Compound; Symmetry; Method; Result
Ba2MgBiN (barium magnesium bismuth nitride); P4/mmm, tetragonal; r2SCAN+rVV10; bulk modulus B 48 GPa
Rb2KBiBr6 (rubidium potassium bismuth bromide); I4/m, tetragonal; a fit to the RPA's screening (on r2SCAN's bands); inverse range of the dielectric screening 1.13 Å⁻¹